- half-Heusler BiLuNi (F-43m), keeping the MgNiBi lattice: SevenNet-l3i5 (machine-learned potential) (remark: without LO-TO splitting) highest phonon wavenumber at q = 0 (without LO–TO splitting) 192 cm^-1
- AlSb (Cmcm): DFT (LDA) DOS within ~0.2 eV of EF 0.397 states/eV per atom
- Li₂NbO₆V (Amm2): hybrid DFT (HSE06) calculated Eg 3.75 eV
- MoN₂O₂Sc₂ (P-6m2), keeping the Y₂MoN₂O₂ lattice: DFT-PBEsol DOS within ~0.2 eV of EF 0.278 states/eV per atom, largest atomic spin magnetic moment 0.675 Bohr magnetons